Simulation summary

Formula, Case, Theory, Remark, Result
the reaction Si(CH3)3(N(CH3)2)* → Si(CH3)3* + N(CH3)2* on Mo(110), -, r2SCAN+rVV10//rev-vdW-DF2, "the same calculation in rev-vdW-DF2 missed its lab check; a lower path, on which other bonds change too, may exist; only an estimate, as no saddle converged", "ETS − EIS, with the adsorbed reactant as initial state 0.95 eV; transition-state level on the energy profile, with the gas-phase reactant as zero -0.37 eV"
reaction Al(CH3CH(CH2)CH3)(iPr-amd)* → Al(iPr-amd)* + CH3CH(CH2)CH3* on Al-terminated θ-CuAl2(001), "iPr-amd: N,N'-diisopropylacetamidinate", r2SCAN+rVV10//rev-vdW-DF2, the same calculation in rev-vdW-DF2 missed its lab check; the saddle has no imaginary mode on a rigid slab, "ETS − EIS, with the adsorbed reactant as initial state 0.60 eV"
surface reaction SiHF₂_ads → SiF₂_ads + H_ads on single-crystal Rh(111), -, rev-vdW-DF2, this method missed its lab check; the saddle is mainly another motion than the bond's breaking, "ETS − EIS, with the adsorbed reactant as initial state 0.01 eV"
reaction Cu(hfac)2* → Cu(CF3C(O)CC(CF3)O)(hfac)* + H* on Cu(111), hfac: hexafluoroacetylacetonate, rev-vdW-DF2, "this method missed its lab check; the barrier may be too low, as DFT didn't follow the whole path", "ETS − EIS, with the adsorbed reactant as initial state 1.22 eV; transition-state level on the energy profile, with the gas-phase reactant as zero -0.44 eV"
acetylacetonate dissociation into CH₃CCHC(CH₃)O and O on the Co/Si-terminated (100) surface of CoSi, acac: acetylacetonate, rev-vdW-DF2, "this method missed its lab check; the barrier may be too low, as DFT didn't follow the whole path", "ETS − EIS, with the adsorbed reactant as initial state 0.83 eV"
the reaction CH3CCH* → CH2CCH* + H* on N-terminated ε-TaN(10-11), -, optB88-vdW//rev-vdW-DF2, the same calculation in rev-vdW-DF2 missed its lab check, "ETS − EIS, with the adsorbed reactant as initial state 0.49 eV; transition-state level on the energy profile, with the gas-phase reactant as zero -3.00 eV"
surface reaction CH₂CCCHCHC_ads → CHCCCHCHC_ads + H_ads on single-crystal Ir(211), -, r2SCAN+rVV10//rev-vdW-DF2, the same calculation in rev-vdW-DF2 missed its lab check, "ETS − EIS, with the adsorbed reactant as initial state 0.78 eV"
reaction Co(iPr-dad)* → Co* + iPr-dad* on Al/Co-terminated CoAl(110), "iPr-dad: 1,4-diisopropyl-1,4-diazabutadiene", rev-vdW-DF2, this method missed its lab check; the program warned about an electronic state; DFT didn't follow the whole path, "ETS − EIS, with the adsorbed reactant as initial state 0.96 eV"
the reaction Al(CH3)3* → Al(CH3)2* + CH3* on Al/Ni-terminated NiAl(110) precovered with 1.2 acac per nm², "1.64 nm² cell, acac: acetylacetonate", rev-vdW-DF2, this method missed its lab check on clean surfaces' barriers, "ETS − EIS, with the adsorbed reactant as initial state 0.14 eV; transition-state level on the energy profile, with the gas-phase reactant as zero -0.87 eV"
reaction Zn(hfac)* → Zn* + hfac* on Ru(0001), hfac: hexafluoroacetylacetonate, optB88-vdW//rev-vdW-DF2, the same calculation in rev-vdW-DF2 missed its lab check; the saddle has no imaginary mode on a rigid slab; an earlier saddle may be higher, "ETS − EIS, with the adsorbed reactant as initial state 0.11 eV"
"loss of one F atom from adsorbed SiF₂CH₃ to the Ni/Si-terminated NiSi(111) surface, leaving SiFCH₃* and F*", -, RPBE//rev-vdW-DF2, -, "ETS − EIS, with the adsorbed reactant as initial state 0.84 eV"
CH₃CCH(a) → CH₂CCH(a) + H(a) on the Si-terminated (101̄2) face of TaSi₂, -, rev-vdW-DF2, this method missed its lab check, "ETS − EIS, with the adsorbed reactant as initial state 0.65 eV; transition-state level on the energy profile, with the gas-phase reactant as zero -1.86 eV"
the reaction SiCl2CH2CHCH2* → CH2CHCH2* + SiCl2* on Si-terminated IrSi(011) (axes b < a < c), -, r2SCAN+rVV10//rev-vdW-DF2, the same calculation in rev-vdW-DF2 missed its lab check, "ETS − EIS, with the adsorbed reactant as initial state 0.86 eV"
dissociation of CH₃CHC* into CH₂CHC* and H* on Si-terminated hexagonal MoSi₂(101̄1), -, optB88-vdW//rev-vdW-DF2, the same calculation in rev-vdW-DF2 missed its lab check; the surface itself rearranges, "ETS − EIS, with the adsorbed reactant as initial state 1.45 eV"
the reaction AlF2* → AlF* + F* on Al-terminated γ-TiAl(110), -, r2SCAN+rVV10//rev-vdW-DF2, the same calculation in rev-vdW-DF2 missed its lab check; the slab's lower magnetic state isn't used, "ETS − EIS, with the adsorbed reactant as initial state 0.72 eV"
reaction Ti(N(CH3)2)2(NH3)* → Ti(HN(CH3)2)(N(CH3)2)(NH2)* on N/Ti-terminated TiN(100), -, rev-vdW-DF2, this method missed its lab check, "ETS − EIS, with the adsorbed reactant as initial state 0.94 eV"